hexagonal HfSiC<sub>2</sub> (space group P6<sub>3</sub>mc, hexagonal); GGA-PBE; volume 13.3 Å³/atom
orthorhombic GaAl<sub>3</sub>As<sub>3</sub>Sb (space group Ima2, orthorhombic); GFN1-xTB (tight binding); volume 23.2 Å³/atom